Simulation summary

PBEsol+D3 gives Al<sub>6</sub>Se<sub>5</sub>S (P3m1, no. 156) (ε<sub>biax</sub> = +1.5% in the (0001) plane) a CBM effective mass of 0.50 m_0.

r2SCAN+D3(BJ) predicts that Zr2SnSSe5 (P3m1) has a CBM effective mass of 0.46 m_0.

optB88-vdW predicts that YGaCl<sub>6</sub> (R-3, no. 148) has a CBM effective mass of 0.94 m_0.

HSE12s predicts that BeHgSi<sub>2</sub>As<sub>4</sub> (I-4, no. 82) (remark: doubtful) has a CBM effective mass of 0.46 m_0.